Simulation summary

HSE06 run on Ta2GeC in P63/mmc finished: volume = 14.1 Å³/atom